Computed values

LiFeSi (P21/m) by r2SCAN -> shear modulus μ 43 GPa, Young's modulus (Y) 103 GPa
Be2PN3 (Cmc21) by r2SCAN -> shear modulus μ 195 GPa, Young's modulus (Y) 456 GPa
Sr3PuO6 (R-3) by r2SCAN -> shear modulus μ 31 GPa, Young's modulus (Y) 84 GPa
Rb2Nb3Cl9 (C2/m) by r2SCAN+rVV10 -> shear modulus μ 5 GPa, Young's modulus (Y) 13 GPa
Hf2Hg (I4/mmm) by r2SCAN -> shear modulus μ 56 GPa, Young's modulus (Y) 146 GPa
CdCr2Te4 (Fd-3m) by r2SCAN -> shear modulus μ 23 GPa, Young's modulus (Y) 60 GPa
Ba2S3 (I41md) by r2SCAN -> shear modulus μ 16 GPa, Young's modulus (Y) 41 GPa
Eu3Si6O9N4 (P3) by r2SCAN -> shear modulus μ 58 GPa, Young's modulus (Y) 142 GPa
V5Ge3 (I4/mcm) by r2SCAN -> shear modulus μ 113 GPa, Young's modulus (Y) 268 GPa
ZnNiGe2O6 (C2/c) by r2SCAN+U -> shear modulus μ 59 GPa, Young's modulus (Y) 153 GPa
Ta4FeGa (P4/mcc) by r2SCAN -> shear modulus μ 117 GPa, Young's modulus (Y) 294 GPa
GeSiTe3 (P-31m) by r2SCAN -> shear modulus μ 10 GPa, Young's modulus (Y) 27 GPa
Sc2In4O9 (P-3c1) by r2SCAN -> shear modulus μ 73 GPa, Young's modulus (Y) 192 GPa
AgIn3As2Se2 (P-4m2) by r2SCAN -> shear modulus μ 20 GPa, Young's modulus (Y) 52 GPa
Sm3NiSi2 (Pnma) by PBEsol -> shear modulus μ 38 GPa, Young's modulus (Y) 97 GPa
Tl2PbS2 (P-3m1) by r2SCAN -> shear modulus μ 12 GPa, Young's modulus (Y) 31 GPa
Mg3Zn2Ga3 (Pmmm) by r2SCAN -> shear modulus μ 23 GPa, Young's modulus (Y) 60 GPa
MgCdSn2As4 (I-4) by r2SCAN+rVV10 -> shear modulus μ 25 GPa, Young's modulus (Y) 65 GPa
RbNi4As3 (P4/mmm) by r2SCAN+rVV10 -> shear modulus μ 29 GPa, Young's modulus (Y) 76 GPa
LiAlGeTe4 (I-4) by r2SCAN+rVV10 -> shear modulus μ 15 GPa, Young's modulus (Y) 37 GPa
wurtzite GaN (P63mc) by PBEsol -> shear modulus μ 107 GPa, Young's modulus (Y) 271 GPa [lab value: shear modulus = 118 GPa, Young's modulus = 295 GPa (nanoindentation)]
FeRhS4 (P21/c) by r2SCAN -> shear modulus μ 90 GPa, Young's modulus (Y) 222 GPa
Ho2Ta2C3 (C2/m) by r2SCAN -> shear modulus μ 121 GPa, Young's modulus (Y) 293 GPa
Na2HgSnS4 (I-4) by r2SCAN -> shear modulus μ 8 GPa, Young's modulus (Y) 23 GPa